{"formula": "Ca5Y3Mn3Ti5O24", "sg": "P1", "xc": "HSE06", "calculated Eg^dir [eV]": 2.74}
{"formula": "LaPrMn4Si4", "sg": "P4/mmm", "xc": "r2SCAN", "elastic shear modulus [GPa]": 69, "Young's modulus of elasticity [GPa]": 164}